Calculated properties

few-layer WS2 with 4 layers stacked as AbA–CaC–AbA–BcB, sites lettered from the bottom, anions in capitals by HSE06 on r2SCAN+rVV10 geometries (remark: not checked against measurements) → share of the conduction band minimum on layer 1 from the bottom 0.00 %, share of the conduction band minimum on layer 2 from the bottom 100 %, share of the conduction band minimum on layer 3 from the bottom 0.00 %, share of the conduction band minimum on layer 4 from the bottom 0.00 %
4-layer stack of InSe in AbbA BaaB AccA CaaC stacking, sites lettered from the bottom, anions in capitals by HSE06 on r2SCAN+rVV10 geometries (remark: not checked against measurements) → share of the conduction band minimum on layer 1 from the bottom 18 %, share of the conduction band minimum on layer 2 from the bottom 30 %, share of the conduction band minimum on layer 3 from the bottom 32 %, share of the conduction band minimum on layer 4 from the bottom 20 %
4-monolayer MoSe2 film stacked AbA, CaC, BcB, CbC from bottom to top, sites lettered from the bottom, anions in capitals by rev-vdW-DF2 with spin-orbit coupling (remark: not checked against measurements) → share of the conduction band minimum on layer 1 from the bottom 6 %, share of the conduction band minimum on layer 2 from the bottom 25 %, share of the conduction band minimum on layer 3 from the bottom 47 %, share of the conduction band minimum on layer 4 from the bottom 22 %
4L MoS2 in the AbA/CaC/AcA/CbC configuration, sites lettered from the bottom, anions in capitals by HSE06 on r2SCAN+rVV10 geometries (remark: not checked against measurements) → share of the conduction band minimum on layer 1 from the bottom 0.00 %, share of the conduction band minimum on layer 2 from the bottom 50 %, share of the conduction band minimum on layer 3 from the bottom 50 %, share of the conduction band minimum on layer 4 from the bottom 0.00 %
4L WSe2 in the AbA/CaC/AcA/CbC configuration, sites lettered from the bottom, anions in capitals by HSE06 on r2SCAN+rVV10 geometries (remark: not checked against measurements) → share of the conduction band minimum on layer 1 from the bottom 11 %, share of the conduction band minimum on layer 2 from the bottom 39 %, share of the conduction band minimum on layer 3 from the bottom 39 %, share of the conduction band minimum on layer 4 from the bottom 11 %
4-layer stack of BN in Ab Ba Ac Ca stacking, sites lettered from the bottom, anions in capitals by HSE06 on r2SCAN+rVV10 geometries (remark: not checked against measurements) → share of the conduction band minimum on layer 1 from the bottom 6 %, share of the conduction band minimum on layer 2 from the bottom 25 %, share of the conduction band minimum on layer 3 from the bottom 43 %, share of the conduction band minimum on layer 4 from the bottom 26 %
a 4-layer stack of H-MoTe2 in AbA CaC AcA CaC stacking, sites lettered from the bottom, anions in capitals by r2SCAN+rVV10 (remark: not checked against measurements) → share of the conduction band minimum on layer 1 from the bottom 7 %, share of the conduction band minimum on layer 2 from the bottom 33 %, share of the conduction band minimum on layer 3 from the bottom 42 %, share of the conduction band minimum on layer 4 from the bottom 18 %